Calculated properties

With DD-PBE0 on HSE06 geometries, we obtain for a N–Zn defect pair (N_O–Zn_In) in bixbyite In2O3 (space group Ia-3) (charge +1, spin 1/2, on the In site with 6 O at a mean 2.19 Å, about C1 symmetry) a net spin on all the In atoms of 0.00 electrons, a net spin on all the N atoms of 0.67 electrons, a net spin on all the O atoms of 0.32 electrons and a net spin on all the Zn atoms of 0.01 electrons.